r2SCAN+rVV10 gives monoclinic Ag₂PbPdCl₈ (space group P2/m) a volume of 24 Å³ per atom.
DFT (r2SCAN) gives monoclinic Ti₂Te (space group C2/m) an electrons per atom (filled shells, Ti 3d) of 3.0, a band centre from the Fermi level (filled shells, Ti 3d) of -1.38 eV, an electrons per atom (filled shells, Te 5s) of 1.7, a band centre from the Fermi level (filled shells, Te 5s) of -12.40 eV, an electrons per atom (filled shells, Te 5p) of 4.4 and a band centre from the Fermi level (filled shells, Te 5p) of -4.12 eV.
r2SCAN+U gives AlCrO3 (space group R-3) an electron mass (in the ab plane) of 8.2 m_e and an electron mass (along c) of 4.0 m_e.
r2SCAN+U predicts that monoclinic SrNi₂F₈ (space group C2) has a mean Bader charge (Sr) of 1.77 e, a mean Bader charge (Ni) of 1.75 e and a mean Bader charge (F) of -0.66 e.
DFT (r2SCAN) predicts that the Mössbauer hyperfine parameters of 121Sb in monoclinic Ag₃SnSb (space group P2₁/m) has an isomer shift against InSb (Sb) of -2.41 mm/s, a quadrupole coupling (Sb) of -2.96 mm/s, a field gradient Vzz (Sb) of 6.75 ×10²¹ V/m² and a field gradient's asymmetry (Sb) of 0.63.
r2SCAN+rVV10 gives tetragonal Ba₂RhZnN (space group P4/mmm) a quadrupole coupling size (N) of 1.97 MHz and a highest NQR line (N) of 1.48 MHz.
r2SCAN+rVV10 predicts that monoclinic KTlAgCl₃ (space group P2₁/m) has a mean electron mass of 0.88 electron masses.
DFT (r2SCAN) gives NiRhB (space group F-43m) a states at the Fermi level per eV per atom of its element (Ni 3d) of 0.61, a states at the Fermi level per eV per atom of its element (Rh 4d) of 0.88 and a states at the Fermi level per eV per atom of its element (B 2p) of 0.14.
r2SCAN+rVV10 predicts that monoclinic ZrF₄·3H₂O (space group P2₁/c) has an elastic constant (C44) of 22.4 GPa, an elastic constant (C55) of 11.6 GPa, an elastic constant (C66) of 10.0 GPa, an elastic constant (C15) of -2.0 GPa, an elastic constant (C25) of -11.8 GPa and an elastic constant (C35) of -13.8 GPa.
DFT (r2SCAN) predicts that Ni8Si2As (space group Immm) has a unscreened plasma energy of free electrons of 3.42 eV, a least unscreened plasma energy over polarisations of 2.71 eV, a lowest plasmon of 19.51 eV, a plasmonic quality −ε1/ε2 at 633 nm of 0.50, a sunlight absorbed by an opaque piece of 38 % and a daylight through a 10 nm film of 30 %.
DFT (r2SCAN) predicts that monoclinic double perovskite strontium gadolinium tantalate has an energy above hull of 0.0 meV/atom, a cohesive energy of 6.68 eV/atom, a density of 7.05 g/cm³ and a formation energy with spin-orbit coupling of -3.417 eV/atom.
DFT (r2SCAN) gives tetragonal Ba₅Ge₂Bi (space group I4/mcm) an electrons outside the atoms per formula unit of 0.19.
DFT (r2SCAN) gives orthorhombic V₃Ag (space group Cmmm) a mean Bader basin volume (V) of 13.2 Å³ and a mean Bader basin volume (Ag) of 17.8 Å³.
DFT (r2SCAN) predicts that Sc2Pd3In (space group P-3m1) has a permittivity at 633 nm (ε1) of -4.2 and a permittivity at 633 nm (ε2) of 5.8.
DFT (r2SCAN) predicts that orthorhombic ScZrGa₂ (space group Amm2) has a states at the Fermi level per eV per atom of its element (Sc 3d) of 1.00, a states at the Fermi level per eV per atom of its element (Zr 4d) of 1.16, a states at the Fermi level per eV per atom of its element (Ga 4s) of 0.008 and a states at the Fermi level per eV per atom of its element (Ga 4p) of 0.24.
DFT (r2SCAN) predicts that cubic TaRh₂Cu (space group Fm-3m) has a shear modulus of 60.9 GPa, a Young's modulus of 169 GPa, a Poisson ratio of 0.39, a density of 13.2 g/cm³, a hydrostatic bulk modulus of 249 GPa and a universal anisotropy index of 6.5.